First-principles data

When Te_Sb in LiSrSb in Pnma (sublattice concentration 1/8) is calculated with PBE+D3 (remark: doubtful: it includes the strain energy of another functional's geometry), the substitutional energy is -0.11 eV. When HfTiSn2S8 in C2/m is calculated with DFT (PBE), the crystal density is 4.284 g/cm³, the ⟨dNN⟩ is 2.511 Å, the lattice constant a is 12.56 Å, the unit-cell parameter b is 7.416 Å, the unit-cell edge length c is 7.166 Å and the β (conventional cell) is 123.2 °.